{"formula": "PtPdCu2", "sg": "Fm-3m", "xc": "WC", "density of states within about 0.2 eV of the Fermi energy [states/eV per atom]": 1.244, "Fermi-surface average of v_F [10⁵ m/s]": 2.344}
{"formula": "Ti₂CuPd₅", "sg": "I4/mmm", "xc": "r²SCAN", "mean atomic volume [Å^3/atom]": 14.5}
{"formula": "Co₈N", "sg": "Fm3̄m", "xc": "MACE-MPA-0 (machine-learned potential)", "minimum optical phonon frequency ω_min at the Γ point (imaginary modes negative) [cm-1]": 104.0}
{"formula": "SrMgAlNbO6", "sg": "F-43m", "xc": "GGA-PBEsol", "mean atomic volume [Å^3/atom]": 11.3}
{"formula": "KZrF₅", "sg": "Immm", "xc": "PET-MAD-S 1.6 (machine-learned potential)", "minimum optical phonon frequency ω_min at the Γ point (imaginary modes negative) [cm-1]": -33.69}
{"formula": "AlIn₃AsBi₃", "sg": "Pmm2", "xc": "GGA-PBEsol", "density of states within about 0.4 eV of the Fermi energy [states/eV per atom]": 0.104, "polycrystalline shear modulus in the Voigt-Reuss-Hill approximation [GPa]": 17.52, "Hill Young's modulus E_H [GPa]": 46.05, "ω_max(Γ) of the simulation cell [cm-1]": 284.8, "alloy formation enthalpy from the Pmm2 parent compounds Al₄AsBi₃ and In₄AsBi₃ [meV/atom]": 4.114, "Poisson's ratio (Voigt–Reuss–Hill average)": 0.314}
{"formula": "Ga₃AlSbN₃", "sg": "Pm", "xc": "MACE-MPA-0 (machine-learned potential)", "minimum optical phonon frequency ω_min at the Γ point (imaginary modes negative) [cm-1]": 65.85}
{"formula": "magnesium gallium selenide", "sg": "P4̄2m", "xc": "GGA-PBEsol", "polycrystalline shear modulus in the Voigt-Reuss-Hill approximation [GPa]": 19.41, "Hill Young's modulus E_H [GPa]": 50.21, "elastic tensor component C11 [GPa]": 62.37, "elastic tensor component C12 [GPa]": 45.29, "elastic tensor component C13 [GPa]": 26.96}
{"formula": "AlGaSeS", "sg": "Pm", "xc": "BLYP+D3(BJ)", "mean electronic dielectric constant ε_∞": 6.625, "directionally averaged long-wavelength refractive index": 2.574}
{"formula": "Cs₃Rb₃Au₄I₂", "sg": "C2/m", "xc": "rev-vdW-DF2", "mean atomic volume [Å^3/atom]": 48.9}
{"formula": "SrSb", "sg": "Immm", "xc": "r²SCAN", "minimum optical phonon frequency ω_min at the Γ point (imaginary modes negative) [cm-1]": 53.07}
{"formula": "lithium stannate", "sg": "Cmmm", "xc": "SCAN0", "calculated smallest direct gap [eV]": 5.551}